DFT results

crystal  space group  case  functional  orientationally averaged κ_lat at 600 K from r2SCAN [W m⁻¹ K⁻¹]  lowest principal lattice thermal conductivity at 600 K from the phonon Boltzmann equation with r2SCAN force constants [W m⁻¹ K⁻¹]  max-to-min anisotropy ratio of the phonon thermal conductivity at 600 K from r²SCAN BTE calculations  mean relative phonon linewidth at 600 K (BTE, r2SCAN) [%]  fractional contribution of intermode tunnelling to κph at T = 600 K from the phonon Boltzmann equation in r2SCAN [%]
O₂Si  R32, no. 155  temperature: 600  Boltzmann equation in r2SCAN  2.4  1.71  2.27  6.90  28.00